{"formula": "wurtzite GaN", "sg": "P63mc", "case": "Sn on Ga's site next to interstitial H, net spin 0 μB at charge +2 and 1 μB at charge +1, in a metastable form at charge +2", "xc": "DD-r²SCAN", "remark": "one charge is never the lowest (negative U); the pair isn't bound at some charges; such values missed their lab check", "relaxation energy in charge state +2, from the equilibrium geometry of charge state +1 [eV]": 1.46}
{"formula": "B diffusion along the coincidence interface of Rh(111) with β-Si3N4(0001)", "case": "matched at 25:3 surface cells, rotated by 30°, Si3N4 strained by 2% and 2%", "xc": "PBEsol", "remark": "the same calculation in r2SCAN missed its lab check; an idealized interface", "ΔE for moving the solute from its most stable bulk Rh site to the segregation site (negative = downhill) [eV]": -0.87}
{"formula": "bare monoclinic HfO2(-111)", "case": "Sn atom (in C6H18N3Sn; bonded to 3 N, and to 2 O of the surface) of the adsorbed product of the step Sn(NMe2)4 → Sn(NMe2)3* + NMe2*, coverage 0.76 per nm²", "xc": "HSE06 ΔSCF on r²SCAN+rVV10 geometries", "remark": "not checked against measurements; the product may have lower forms", "Sn 3d5/2 XPS shift relative to Sn bonded to 4 N in tetrakis(dimethylamido)tin vapor [eV]": 0.67}
{"formula": "amorphous Ga-Zn oxide (Ga:Zn = 2:1)", "case": "Ga atom (bonded to 4 O; 2.51 Å from the defect) at interstitial H (charge -1; as a hydroxyl; nearest metals Ga at 2.5 Å, Zn at 2.5 Å, Ga at 2.5 Å, Ga at 2.7 Å and Ga at 2.8 Å)", "xc": "HSE06 on r²SCAN geometries", "remark": "such values missed their lab check; a learned potential made the glass; metals trap two of the electrons", "⁷¹Ga QCC (C_Q) [MHz]": -9.9}
{"formula": "substitutional boron on the carbon site in the vicinity of the polar-face 4H-SiC/SiO2 interface", "case": "1.3 Å deep in 4H-SiC, interface 1, Si-face (0001) 4H-SiC/SiO2", "xc": "HISS", "remark": "one site in one model; one charge is only metastable; includes a wider rearrangement of the stack; the same calculation in HSE06 missed its lab check", "(+1/0) charge transition level above the VBM of 4H-SiC [eV]": -0.67}
{"formula": "amorphous In-Zn oxide (In:Zn = 1:1)", "case": "Zn atom (bonded to 4 O; 3.32 Å from the defect) at interstitial H (charge +1; as a hydroxyl; nearest metals In at 2.6 Å, In at 2.6 Å, In at 2.8 Å, Zn at 2.9 Å and Zn at 3.1 Å)", "xc": "r2SCAN", "remark": "such values missed their lab check; a learned potential made the glass; the sign means little, as η is near 1", "⁶⁷Zn C_Q [MHz]": 14.8, "EFG asymmetry parameter η": 0.98}
{"formula": "cubic In2O3", "case": "N-on-O substitution (NO), μ_tot(q = +2) = 1 μB, μ_tot(q = +1) = 0 μB", "xc": "DD-r²SCAN + one-dimensional multiphonon theory with HSE06 coupling", "remark": "one charge is never the lowest (negative U); other routes probably dominate; such values missed their lab check badly, and real capture can be far faster", "σn (direct multiphonon, 300 K, q = +2) [cm²]": 2.6e-16}
{"formula": "4H-SiC", "sg": "P6_3mc", "case": "Mg-F pair (Mg_Si–F_i), hexagonal Si site, spin moment 0 μB in charge state -1 and 1 μB in charge state -2, metastable in charge state -1", "xc": "r2SCAN", "remark": "a lower electronic state was found; one charge is never the lowest (negative U); such energies were too low in their lab check", "vertical absorption energy for exciting an electron from the defect at charge -2 to the conduction band [eV]": 2.12, "vertical emission energy for radiative hole capture at charge state -2 [eV]": 0.48}
{"formula": "InN", "case": "B-on-In substitution (BIn), defect charge +1, 1 unpaired spin, with off-site relaxation of B", "xc": "PBEsol", "remark": "from a small supercell, whose images affect the defect strongly; the host's gap nearly or wholly closes in this functional; sensitive to a small gap between the defect's levels", "longitudinal force constant between B and each of the 3 nearest N atoms neighboring it or its starting site [eV/Å²]": 9.0, "stretching constant k(B–N) for the 4th nearest N among atoms neighboring B or its starting site [eV/Å²]": -0.7}
{"formula": "amorphous mixed oxide of indium, gallium and zinc in the atomic proportions 1:4:1", "case": "O atom (bonded to 2 Ga and 1 Zn at 1.81 to 1.91 Å), sample 4, generated by quenching, no defect introduced", "xc": "r²SCAN with semicore states", "remark": "such values missed their lab check; a learned potential made the glass", "¹⁷O quadrupolar coupling constant C_Q [MHz]": 6.05}
{"formula": "GaAs", "case": "La-on-Ga substitution (LaGa), charge state 0, optimized geometry with off-center La", "xc": "PBEsol (partly with r²SCAN force constants) + T-matrix", "remark": "not checked against measurements; from a small supercell, whose images affect the defect strongly", "lowest resonant phonon-scattering frequency, sharp or broad, from the scattering phase shifts [THz]": 1.4}
{"formula": "SnO2 (amorphous)", "case": "one H2 molecule, at the minimum-energy site of one simulation cell, centre 2.32 Å from the closest atom of the guest-free glass, closest contact H···O = 2.01 Å", "xc": "r²SCAN on r²SCAN+rVV10 geometries", "remark": "not checked against measurements; a learned potential made the glass; for the intact gas, which may also react with the glass", "solution energy (relative to the free gas, negative if bound) [eV]": 0.38}
{"formula": "α-cristobalite SiO2(101) with 4.9 single silanols per nm²", "case": "band of the bend of OH bonded to Si (mixed with the Si-O stretch of OH bonded to Si; motion of the slab's own bonds; the lower in wavenumber of 2 such; one mode per cell) at the reacting site before the step O-SiMe3* + ZrCl4 → O-ZrCl3* + SiMe3Cl (earlier: SiMe3(NMe2) binds at O-H and loses NMe2 as HNMe2), 1.6 nm² cell", "xc": "PBEsol", "remark": "not checked against measurements; rough, from few k-points", "infrared intensity per cell, sum of the two in-plane polarizations [km/mol]": 44}
{"formula": "Nb3Al", "sg": "Pm-3n", "case": "free-standing 0.72 nm thick (100) film, 5 atomic layers, both faces Al/Nb-terminated", "xc": "RPBE on rescaled r²SCAN geometries", "remark": "functionals differ widely on its moments", "maximum atomic magnetic moment [Bohr magnetons]": 0.00}
{"formula": "atomic Cl adsorbed on Co/Si-terminated CoSi(100) precovered with 2.6 acac per nm²", "case": "1.56 nm² cell, acac: acetylacetonate", "xc": "rev-vdW-DF2", "Bader charge on the adsorbate (net) [e]": -0.64, "ΔWF on adsorption [eV]": 0.06, "top harmonic vibrational frequency of the adsorbed species [cm-1]": 221}
{"formula": "AlSc", "sg": "Pm-3m", "case": "In-on-Sc substitution (InSc), chemical potentials bounded by the elemental phases or spontaneous vacancy formation, competing compounds not considered", "xc": "PBEsol on r²SCAN geometries", "remark": "not checked against measurements", "solution energy of In under Sc-rich conditions, relative to bulk In [eV]": 1.26, "solution energy of In under Al-rich conditions, relative to bulk In [eV]": 0.32}
{"formula": "amorphous mixed oxide of indium, gallium and zinc in the atomic proportions 1:1:2", "case": "Ga atom (bonded to 4 O; 2.80 Å from the defect) at interstitial H (charge +1; as a hydroxyl; nearest metals Zn at 2.3 Å, Zn at 2.4 Å, Ga at 2.8 Å, Zn at 3.1 Å and Ga at 3.2 Å)", "xc": "LAK on r²SCAN geometries", "remark": "such values missed their lab check; a learned potential made the glass; the sign means little, as η is near 1", "⁷¹Ga QCC (C_Q) [MHz]": 11.5}
{"formula": "hydrogenated amorphous silicon carbide (SiC:H) with 42% H (modelled as Si40C44H60)", "case": "reaction Si-CH3 + HBr → Si-Br + CH4 of one molecule with one Si-CH3 bond, at one 1.89 Å bond picked as typical, with the attacked Si bonded to 4 C, and the leaving C to 3 H and 1 Si at angles of 111°, 111° and 112° to the bond, at the transition state", "xc": "r²SCAN+rVV10", "remark": "the glass is a bond-switching model", "wavenumber of the imaginary mode with the remaining glass immobilised [cm-1]": 323, "Si–C distance (attacked atom to leaving atom) [angstrom]": 2.11, "Si···Br separation of the attacked centre and the guest molecule's Br [angstrom]": 3.75, "distance between the attacking molecule's bromine and the transferring hydrogen [angstrom]": 1.90, "C(leaving)–H(transferred) distance [angstrom]": 1.22}
{"formula": "wurtzite Al0.67Sc0.33N(0001) thin-film capacitor with its top and bottom Pt(111) electrodes shorted together", "case": "8 cation planes thick, ordered alloy with zigzag chains of the rarer cation, fcc Pt strained to fit the film, abrupt single-domain model, with Ti in place of the metal of the electrode's first plane at its top interface, polarized toward the top interface, at the interface that the polarization points toward", "xc": "r²SCAN+rVV10", "remark": "not checked against measurements; an electrode reconstructed", "areal density of N(film)–Ti(electrode) contacts [per nm²]": 3.6, "min. contact length (film N to electrode Ti) [angstrom]": 2.70, "average N(film)–Ti(electrode) bond length [angstrom]": 2.70, "areal density of Al(film)–Ti(electrode) contacts [per nm²]": 21.7, "min. contact length (film Al to electrode Ti) [angstrom]": 2.77, "average Al(film)–Ti(electrode) bond length [angstrom]": 2.81}
{"formula": "AlSb (F-43m) with Sn on 3.12% of the Al sites (5.4×10²⁰ cm⁻³)", "case": "periodic array of neutral dopants, at the undoped r2SCAN+rVV10 lattice, no spin-orbit coupling", "xc": "LAK on r²SCAN geometries", "remark": "not checked against measurements; its carriers are neither clearly free nor bound", "Ec(L) − E_CBM in the undoped host [eV]": 0.216, "energy of the Γ valley above the CBM (undoped) [eV]": 0.706}
{"formula": "gaseous Ru(vtms)(CO)3", "case": "name: tricarbonyl(vinyltrimethylsilane)ruthenium", "xc": "G0W0@ωB97X-D3(BJ)//ωB97X-D3(BJ)", "remark": "not checked against measurements", "binding energy of occupied level 7, counted from the highest, with levels of like energy grouped [eV]": 11.1, "binding energy of occupied level 8, counted from the highest, with levels of like energy grouped [eV]": 11.7, "binding energy of occupied level 9, counted from the highest, with levels of like energy grouped [eV]": 13.7, "binding energy of occupied level 10, counted from the highest, with levels of like energy grouped [eV]": 13.9, "binding energy of occupied level 11, counted from the highest, with levels of like energy grouped [eV]": 14.4, "binding energy of occupied level 12, counted from the highest, with levels of like energy grouped [eV]": 14.6}
{"formula": "Ru(0001) surface with a 1/4 ML p(2×2) oxygen adlayer in hcp hollow sites", "case": "Br atom (bonded to Ti) of intact adsorbed TiBr4, coverage 0.99 × 10¹⁴ cm⁻²", "xc": "r²SCAN ΔSCF on r²SCAN+rVV10 geometries", "remark": "its lab check passed, but had no case like this; partly dissociated, with a bond stretched by over 18%; at best metastable, as a reacted form is lower; a bond of the surface opens", "BE(Br 3d5/2) relative to the Fermi edge with single-line experimental calibration [eV]": 68.28}
{"formula": "a-In-Zn-O (cation ratio In:Zn = 1:5)", "case": "O atom (bonded to 1 In and 3 Zn at 1.88 to 2.15 Å), sample 6, generated by quenching, no defect introduced", "xc": "LAK on r²SCAN geometries", "remark": "such values missed their lab check; a learned potential made the glass", "¹⁷O quadrupolar coupling constant C_Q [MHz]": 2.10}
{"formula": "van der Waals heterostructure of monolayer PtS2 on polar monolayer Al2Te3 (α-In2Se3 structure)", "case": "2×2 on √3×√3 R30°, polar layer lattice-matched by strain and polarized away from PtS2, contact on its octahedral side", "xc": "r²SCAN+rVV10", "remark": "not checked against measurements", "valence band maximum relative to the vacuum above (at 0.40 of the way from Γ to K in the supercell's folded zone) [eV]": -6.001, "layer-projected weight of the valence band maximum (VBM) on layer 1 from the bottom [%]": 100, "layer-projected weight of the valence band maximum (VBM) on layer 2 from the bottom [%]": 0.00, "conduction band minimum relative to the vacuum above, at M in the supercell's folded zone [eV]": -4.883, "layer 1 contribution to the CBM (layers counted from the bottom) [%]": 80, "layer 2 contribution to the CBM (layers counted from the bottom) [%]": 20}